| Crystal | Symmetry | Theory | Remark | Result |
|---|---|---|---|---|
| BaAgAuTe₂ | Cmme, No. 67 | HSE06 hybrid DFT | - | calculated Eg (direct) 1.40 eV; calculated band gap including spin-orbit coupling 1.07 eV; calculated lowest direct energy gap with spin–orbit effects 1.27 eV |
| RbAg₂BrCl₂ | P2₁/m, No. 11 | HSE06 hybrid DFT | - | calculated Eg (direct) 3.19 eV; calculated band gap including spin-orbit coupling 3.16 eV |
| KIn₂Sn₂Cl₇ | Imm2, No. 44 | r2SCAN+rVV10 | - | calculated Eg (direct) 2.07 eV; calculated band gap including spin-orbit coupling 1.91 eV |
| C₇H₁₅BF₃N₃O₃S | P-1, No. 2 | HSE06 hybrid DFT | - | calculated Eg (direct) 6.16 eV; calculated band gap including spin-orbit coupling 6.15 eV |
| BiInTeS₂ | P2₁/m, No. 11 | HSE06 hybrid DFT | - | calculated Eg (direct) 1.88 eV; calculated band gap including spin-orbit coupling 1.46 eV; calculated lowest direct energy gap with spin–orbit effects 1.55 eV |
| Cs2KPtO2 | Pnnm | HSE06 hybrid DFT | - | calculated Eg (direct) 1.46 eV |
| Ba₂Co(OH)₆ | P2₁/c, No. 14 | HSE06 hybrid DFT | - | calculated Eg (direct) 4.76 eV |
| RbLaTiO4 | P4/nmm | r2SCAN meta-GGA | - | calculated Eg (direct) 2.97 eV |
| C14H13NOS | P21 | HSE06 hybrid DFT | - | calculated Eg (direct) 3.99 eV; calculated band gap including spin-orbit coupling 3.98 eV |
| C₉H₁₁AlO₂S | P-1, No. 2 | r2SCAN+rVV10 | - | calculated Eg (direct) 3.99 eV |
| Tl₂MnUTe₄ | P2/m, No. 10 | HSE06 hybrid DFT | - | calculated Eg (direct) 0.94 eV |
| YUSi₂O₈ | I-4m2, No. 119 | HSE06 hybrid DFT | - | calculated Eg (direct) 3.20 eV |
| francisite (BiCu₃O₂(SeO₃)₂Cl) | - | HSE06 hybrid DFT | - | calculated Eg (direct) 3.38 eV; calculated band gap including spin-orbit coupling 3.25 eV |
| NiAu2GaO6 | C2/c | HSE06 hybrid DFT | - | calculated Eg (direct) 2.22 eV; calculated band gap including spin-orbit coupling 2.17 eV |
| C₂₄H₃₄Cl₄N₂O₄Ti | P-1, No. 2 | r2SCAN+rVV10 | - | calculated Eg (direct) 2.15 eV |
| LaBiO₃ | P2₁/c, No. 14 | r2SCAN meta-GGA | - | calculated Eg (direct) 2.35 eV; calculated band gap including spin-orbit coupling 2.07 eV |
| CoMn₂SiO₄ | Cm, No. 8 | HSE06 hybrid DFT | - | calculated Eg (direct) 1.69 eV |
| Rb2TeF7 | C2/c | HSE06 hybrid DFT | - | calculated Eg (direct) 1.70 eV; calculated band gap including spin-orbit coupling 1.58 eV |
| Gd2MnSbO7 | Imma | HSE06 hybrid DFT | - | calculated Eg (direct) 1.69 eV; calculated band gap including spin-orbit coupling 1.69 eV |
| C11H12ClN3O | P-1 | HSE06 hybrid DFT | - | calculated Eg (direct) 3.27 eV; calculated band gap including spin-orbit coupling 3.24 eV |
| Nd₄S₃Br₆ | C2/c, No. 15 | r2SCAN+rVV10 | 4f levels left out | calculated Eg (direct) 3.15 eV |
| Na₂BiAcF₈ | Pmmm, No. 47 | HSE06 hybrid DFT | - | calculated Eg (direct) 6.73 eV; calculated band gap including spin-orbit coupling 5.36 eV; calculated lowest direct energy gap with spin–orbit effects 5.84 eV |
| Li₃LuBr₆ | C2/c, No. 15 | r2SCAN+rVV10 | - | calculated Eg (direct) 4.98 eV |
| BiMg₂O₂(AsO₄) | Cmcm, No. 63 | HSE06 hybrid DFT | - | calculated Eg (direct) 4.85 eV; calculated band gap including spin-orbit coupling 4.45 eV; calculated lowest direct energy gap with spin–orbit effects 4.45 eV |